At the r2SCAN+rVV10 level, the band of the Al-Cl stretch of Cl bonded to Al (one mode per cell) at the reacting site after the step MoCl4* → MoCl3* + Cl* (earlier: MoCl5 dissociates at its bond to Cl) on bare (111)-oriented Al (cell area 1.1 nm²) (remark: not checked against measurements; the product may have lower forms) shows an infrared intensity per cell for polarization perpendicular to the surface of 35 km/mol. At the rev-vdW-DF2 level, the reaction CN* → C* + N* on Ir(211) precovered with 3.7 CHC per nm² (surface cell area 1.09 nm²) (remark: the barrier may be far too high, as the path may not begin at the reactant's lowest pose; the layer rearranges into a higher form than its reference, and a lower one may exist; the search may have missed a lower arrangement of the layer) shows a C-N bond length in the transition state (breaking bond) of 2.20 Å, a transition-state imaginary-mode wavenumber with immobile slab atoms, sign dropped of 303 1/cm, a net Bader charge of the adsorbate at the transition state of -1.01 e and an E$_{ZPE}$(TS) − E$_{ZPE}$(IS) of -0.05 eV. According to PBE0-D3(BJ)//ωB97X-D3(BJ), the gas-phase reaction Ru(dmbd)(CO)2 + SiH3NHSiH3 → RuH(N(SiH3)2)(dmbd)(CO)2 (second reactant: a molecular model of an imide bridge; surface modeled: silicon nitride; dmbd: 2,3-dimethylbutadiene) (remark: not checked against measurements; the new group bends back onto the metal, which a surface may not allow; an atom bridges the metal and another atom in the product) has an enthalpy change from reactants to products at 298 K of -13.1 kJ/mol. According to ωB97M-V//r2SCAN+rVV10, the etch step HBr(g) → Br (on 1 Ga) + H (on 1 P) (HBr splitting its H-Br bond, starting over Ga and P) on GaP(110) at zero adsorbate coverage (1.25 nm² surface cell) (remark: not checked against measurements) has a pre-reaction adsorption energy, negative for a bound state of -0.44 eV, a ΔE$_{rxn}$ (separated reactants → product) of -1.51 eV and an energy of reaction ΔE$_r$ for the same dissociation to the most energetically favorable product found (referenced to separated reactants, bonding not necessarily as written) of -1.74 eV. At the rev-vdW-DF2 level, hydrogen transfer from CH$_2$CCC* to the Sc/Si-terminated ScSi(010) surface (c < a < b axis convention) to give CHCCC* and H* shows a C-H bond length in the transition state (breaking bond) of 1.77 Å, a transition-state imaginary-mode wavenumber with immobile slab atoms, sign dropped of 918 1/cm, a net Bader charge of the adsorbate at the transition state of -2.72 e and an E$_{ZPE}$(TS) − E$_{ZPE}$(IS) of -0.19 eV. At the ωB97M-V/SMD//B3LYP-D4 level, the Si–Si bond of the Si cluster SiHF$_2$–SiH$_3$ oxidized by aqueous CH3C(O)OOH in the presence of HF (3 extra explicit H2O, preassociated etchant at 1 mol/L, multistep oxidation) (remark: this method missed its lab check) shows a G$_{rel}$ of the reactant complex (RC) at 25 °C, with the infinitely separated reactants set to zero of 18.6 kJ/mol, a Gibbs energy change at 25 °C on going from the separated reactants to transition state 1 (Si-O formation accompanied by 3 H transfers) of 35.5 kJ/mol, a free energy ΔG of the reaction intermediate referenced to infinitely separated reactants (adduct, 25 °C) of 34.0 kJ/mol, a TS2 free energy relative to the sum of the isolated reactants (Si-O forms as Si-Si and O-O break with H transfer, T = 25 °C) of 55.5 kJ/mol and a ΔG$_{PC}$ relative to isolated reactants (T = 25 °C) of -548.4 kJ/mol. According to HSE06 on r2SCAN geometries, an O atom (bonded to 3 In and 1 Ga; 3.90 Å from the defect) at interstitial H (charge +1; as a hydroxyl; nearest metals Zn at 2.3 Å, In at 2.6 Å, In at 2.6 Å, In at 2.6 Å and In at 3.0 Å) in amorphous indium gallium zinc oxide with an atomic ratio of In:Ga:Zn = 3:1:1 (remark: such values missed their lab check; a learned potential made the glass; the structure isn't a minimum in HSE06; includes a lasting rearrangement of the glass) has a ¹⁷O quadrupolar coupling constant C_Q of 2.80 MHz. At the RPBE//r2SCAN+rVV10 level, the reaction Hf* + 4 F* + en(g) → Hf vacancy + HfF4(en)(g) (en = ethylenediamine) at a top Hf atom (originally bonded to 6 F; already out on the surface, 6.3 Å from its lattice site) on fluorinated m-HfO$_2$($\bar{1}$11), F areal density 18.3 × 10¹⁴ cm⁻² (on a reconstructed surface, cell area 1.31 nm²) (remark: not checked against measurements; the surface has many rebuilt forms, and lower ones may exist; the surface is metastable, as it has a lower form) shows a ΔE$_{rxn}$ per atom removed (overall reaction) of -0.29 eV. According to HSE06 on r2SCAN geometries, an O atom (bonded to 2 In and 1 Zn; 3.65 Å from the defect) at interstitial H (charge +1; as a hydroxyl; nearest metals In at 2.5 Å, Ga at 2.5 Å, Zn at 2.9 Å, In at 2.9 Å and In at 3.1 Å) in amorphous indium gallium zinc oxide with an atomic ratio of In:Ga:Zn = 5:1:3 (remark: such values missed their lab check; a learned potential made the glass; includes a lasting rearrangement of the glass) has a ¹⁷O quadrupolar coupling constant C_Q of 6.01 MHz. According to PBEsol on HSE06 geometries, the tin–arsenic complex (Sn$_{\mathrm{Si}}$–As$_{\mathrm{Si}}$) in alpha-quartz silicon(IV) oxide (0 charge state, S = 1/2, symmetry close to C1) (remark: this charge is never the stable one) has a spin population summed over all As atoms of 0.40 electrons, a spin population summed over all O atoms of 0.57 electrons, a spin population summed over all Si atoms of 0.03 electrons and a spin population summed over all Sn atoms of 0.00 electrons. According to r2SCAN+rVV10, Si2Cl6 adsorbed on Si(111), with one Cl on each top Si atom (coverage 0.87 per nm², intact) has a shortest non-bonded adsorbate Cl to surface Cl distance of 3.46 Å, a maximum adsorption-induced Si–Cl bond length change of 0.002 Å and a largest-magnitude change in Si-Si bond length on adsorption (signed) of 0.000 Å. According to r2SCAN+rVV10, hexafluorobutadiene adsorbed on bare wurtzite ZnO(10-10) (coverage 0.75 × 10¹⁴ cm⁻², molecular state) (remark: a bond of the surface opens) has a closest bonding distance of adsorbate F to surface Zn of 2.16 Å, a closest bonding distance of adsorbate C to surface Zn of 1.99 Å, a closest bonding distance of adsorbate C to surface O of 1.32 Å, a maximum adsorption-induced C–F bond length change of 0.177 Å and a largest-magnitude change in C-C bond length on adsorption (signed) of 0.168 Å. At the LAK on r2SCAN geometries level, an In atom (neighbours O at 2.06, 2.08, 2.09, 2.17 and 2.28 Å; nearest metal Zn at 3.12 Å; 6.07 Å from the defect) at an O vacancy holding one H (charge 0; as H on metal; the missing O was bonded to 2 In and 1 Ga; nearest metals Ga at 1.9 Å, In at 2.3 Å, In at 2.4 Å, In at 2.9 Å and Ga at 3.2 Å) in low-density amorphous structure of InGaZnO$_4$ at 5.24 grams per cubic centimetre (remark: not checked against measurements; a learned potential made the glass; the isotropic part lacks core polarization; this form is never the stable one in HSE06) shows an a$_{iso}$(¹¹⁵In) of 101 MHz, a principal ¹¹⁵In hyperfine coupling constant of least magnitude of 99.0 MHz, a principal ¹¹⁵In hyperfine coupling constant of intermediate magnitude of 99.0 MHz and a largest-magnitude eigenvalue of the In-115 hyperfine matrix of 104 MHz. According to DD-PBE0 on HSE06 geometries, the tantalum–carbon complex (Ta$_{\mathrm{Zr}}$–C$_{\mathrm{O}}$) in monoclinic zirconium(IV) oxide (charge 0, spin 1/2, on the O site with 4 Zr at a mean 2.21 Å, about C1 symmetry, nucleus: Zr with 6 O at 2.04 to 2.31 Å and 1 C at 2.25 Å, 2.25 Å from the atom with the most spin) (remark: not checked against measurements; this charge is never the stable one) has a quadrupole interaction constant eQV_zz/h for zirconium-91 of -25.2 MHz. According to r2SCAN meta-GGA, the substitutional-interstitial W-H pair (W on the Ru site) in elemental ruthenium in P6$_3$/mmc, #194 (2.00 Å pair in a 96-site cell, 4 host atoms common to both first shells, H–Ru coordination number 5) (remark: not checked against measurements) has an E$_{bind}$ (> 0 attractive, < 0 repulsive) of -0.016 eV. At the rev-vdW-DF2 level, an ordered monolayer of the sulfonic acid C8H18O3S (R-SO3H → RSO3* + ½ H2, R = octyl) on Ni(111) (clean surface) (Γ = 4.81 molecules nm⁻², 1/cell) (remark: not checked against measurements) shows a SAM formation energy per molecule vs the unfunctionalized surface and gas-phase precursor (negative if exothermic) of -1.64 eV, a ΔE$_{rxn}$ per unit area (vs uncoated surface + gas, negative if exothermic) of -7.9 eV/nm² and a Φ$_{bare}$ of 5.36 eV. At the HSE06 ΔSCF level, an O atom (bonded to 2 Ga at 1.78 to 1.95 Å and 1 Al at 1.94 Å; 3.9 Å from the defect's centre; 0.8 Å into the amorphous InGaZnO4 from the interface) at an O vacancy with added 2 H (charge +2; 1.7 Å into the amorphous InGaZnO4 from the interface) in a stack of bilayer of a-Al$_2$O$_3$ on top of a-InGaZnO$_4$ (remark: atoms' shifts narrowly missed their lab check; one small model of the interface) shows an O 1s chemical shift from the average binding energy in the bulk-like region of the amorphous InGaZnO$_4$ in the absence of the defect of 0.67 eV. At the rev-vdW-DF2 level, the reaction HCOOH* → HCOO* + H* on Rh(111) precovered with 1.9 acac per nm² (1.57 nm² cell, acac: acetylacetonate) (remark: this method missed its lab check on clean surfaces' barriers; the clean surface's value is doubtful; the clean surface's cell may differ in width) shows a ΔE$_a$,app (covered − clean), with gas-phase reference states of -0.19 eV. At the harmonic transition-state theory on RPBE//rev-vdW-DF2 level, the reaction Al(EtCp)I2* → AlI2* + (EtCp)* on Al/Ir-terminated IrAl(110) (remark: further bonds break past the saddle) shows a log₁₀(k_−1/s⁻¹), reverse step, per site with θ = 1 for each reacting adsorbate, T = 300 °C of 5.8 and a log10 of the reactive uptake coefficient per gas-surface collision at T = 300 °C of -0.1. At the LAK with a full core hole on r2SCAN geometries level, the O atom (of those within 4 Å) whose 1s level changes most at an O vacancy (charge +2) in amorphous indium gallium zinc oxide with an atomic ratio of In:Ga:Zn = 3:2:1 (remark: such values missed their lab check; a learned potential made the glass; some sites aren't minima in HSE06; some sites include a lasting rearrangement of the glass) shows an O K-edge XAS centroid (528–548 eV, 1 eV broadening, calibrated to the measured ZnO peak, averaged over 36 sites) of 538.38 eV, a centre of gravity of the oxygen K-edge X-ray absorption from 528 to 548 eV, with 1 eV broadening and the energy scale set by the measured ZnO peak, smallest of 36 site values of 538.05 eV, a max E$_{centroid}$ across 36 sites for O K-edge XAS (528–548 eV, 1 eV broadening, calibrated on the measured ZnO peak) of 538.84 eV, a 1σ width of the distribution of O K-edge spectral centroids over 36 absorbing sites of 0.23 eV, a centre of gravity of the oxygen K-edge absorption spectrum in the range 528–548 eV (broadened by 1 eV, calibrated to the experimental ZnO peak), mean for the 4 sites with 2 In and 1 Ga nearest neighbours of 538.29 eV and a site-averaged O K-edge XANES centroid for O coordinated by 2 In + 1 Ga + 1 Zn (5 sites, range 528–548 eV, broadening 1 eV, aligned to the experimental ZnO peak) of 538.35 eV. At the RPBE on rescaled rev-vdW-DF2 geometries level, Zr in place of one Cu atom in the top plane of the Cu(100) surface (remark: the same calculation in rev-vdW-DF2 missed its lab check on pure metals) shows a formation energy of substitutional Zr on the Cu site (referenced to the elemental solids) of 0.46 eV and a segregation energy ΔE$_{seg}$ referenced to a like site 5.4 Å beneath the surface (negative values favour this site) of 0.17 eV. According to r2SCAN meta-GGA, C interstitial at the Si-core 90° Shockley partial dislocation in carborundum in F$\bar{4}$3m, #216 (Burgers vector 1/6⟨112⟩, line along ⟨110⟩, glide plane (111), core structure: glide set, with the double-period reconstruction, one defect per 12.3 Å of line) (remark: this method missed its lab check in Si) has an E$_b$ to the dislocation (E$_b$ > 0 attractive), E$_F$ − E$_{VBM}$ = 0.52 eV of 3.72 eV and an E$_b$ to the dislocation (E$_b$ > 0 attractive), E$_F$ − E$_{VBM}$ = 1.72 eV of 4.28 eV. According to ωB97M-V/SMD//B3LYP-D4, the hydrolysis of the Si–F bond of Si(OH)$_3$-F in water (in neat water with 4 additional explicit waters, associative route) (remark: this method missed its lab check) has a gas-phase electronic contribution to the activation free energy at 25 °C of 5.2 kJ/mol, a continuum solvation contribution to the Gibbs energy of activation at 25 °C of -0.9 kJ/mol, a ΔZPE‡ at 25 °C of 13.7 kJ/mol, a ΔH‡_thermal (25 °C, excl. ZPE) of -7.1 kJ/mol and a −TΔS contribution to ΔG‡ at 25 °C of 62.7 kJ/mol. According to HISS, a zinc substitutional on gallium (Zn$_{\mathrm{Ga}}$) in monoclinic gallium sesquioxide (4-fold O-coordinated Ga site, mean distance 1.84 Å, total magnetic moment 2 μB for q = +1 and 1 μB for q = 0, metastable configuration for q = 0) (remark: the host also self-traps holes; such barriers missed their lab check, and real ones can be far lower) has a classical hole-capture energy barrier from the crossing of the configuration-coordinate curves, initial charge 0 of 0.00 eV and a Marcus barrier for valence-band hole capture by the 0 charge state of 0.00 eV.